Calculated properties

- monoclinic MoAl$_{31}$Bi$_{16}$Sb$_{16}$ (C2, #5): r²SCAN+rVV10 shear modulus 26 GPa, elastic modulus (E) 66 GPa
- monoclinic AgC$_6$O$_2$N$_2$H$_5$S (P2$_1$/c, #14): r²SCAN+D4 shear modulus 10 GPa, elastic modulus (E) 27 GPa
- tetragonal ScTiAs (P4/nmm, #129): r2SCAN shear modulus 69 GPa, elastic modulus (E) 171 GPa
- Dy3CrO6 (R-3): r2SCAN shear modulus 67 GPa, elastic modulus (E) 176 GPa
- orthorhombic Ba$_2$GaGe (Amm2, #38): r²SCAN+rVV10 shear modulus 19 GPa, elastic modulus (E) 47 GPa
- tetragonal Ti$_4$ON$_4$ (I4/m, #87): r²SCAN+rVV10 shear modulus 174 GPa, elastic modulus (E) 425 GPa
- monoclinic KSi$_2$P$_3$ (C2/c, #15): r2SCAN shear modulus 26 GPa, elastic modulus (E) 66 GPa
- orthorhombic Ni$_2$TiSi (Pnma, #62): r2SCAN shear modulus 85 GPa, elastic modulus (E) 222 GPa
- antiperovskite Mn$_3$ZnN: r2SCAN shear modulus 77 GPa, elastic modulus (E) 194 GPa
- trigonal CaCd$_4$S$_5$ (P3m1, #156): r2SCAN shear modulus 11 GPa, elastic modulus (E) 32 GPa
- rhombohedral LiGdTe$_2$ (R-3m, #166): r²SCAN+rVV10 shear modulus 21 GPa, elastic modulus (E) 53 GPa
- Mg2Au (Pnma): r2SCAN shear modulus 24 GPa, elastic modulus (E) 63 GPa
- tetragonal BaZnBiAs (I4/mmm, #139): r2SCAN shear modulus 27 GPa, elastic modulus (E) 67 GPa
- tetragonal Ba$_3$Sn$_2$ (P4/mbm, #127): r²SCAN+rVV10 shear modulus 13 GPa, elastic modulus (E) 32 GPa
- hexagonal Ta$_2$NbAlB$_8$ (P6/mmm, #191): r2SCAN shear modulus 165 GPa, elastic modulus (E) 409 GPa
- trigonal Ba$_6$CuAg (P-31c, #163): r2SCAN shear modulus 6 GPa, elastic modulus (E) 15 GPa
- orthorhombic Sr$_3$Pd$_2$O$_5$ (Immm, #71): r2SCAN shear modulus 62 GPa, elastic modulus (E) 157 GPa
- K3YF6 (P21/c): r2SCAN shear modulus 14 GPa, elastic modulus (E) 37 GPa
- orthorhombic barium monosilicide (BaSi) (Cmcm, #63): r2SCAN shear modulus 21 GPa, elastic modulus (E) 53 GPa
- orthorhombic WFeP (Pnma, #62): PBEsol shear modulus 128 GPa, elastic modulus (E) 339 GPa
- rhombohedral nickelic oxide (Ni$_2$O$_3$) (R-3c, #167): r2SCAN shear modulus 87 GPa, elastic modulus (E) 231 GPa
- InGaTe (I41md): r2SCAN shear modulus 17 GPa, elastic modulus (E) 44 GPa
- orthorhombic LaNi$_4$Rh (Cmmm, #65): r2SCAN shear modulus 64 GPa, elastic modulus (E) 167 GPa
- monoclinic Cu$_2$MgSiSeS$_3$ (Cm, #8): r2SCAN shear modulus 31 GPa, elastic modulus (E) 81 GPa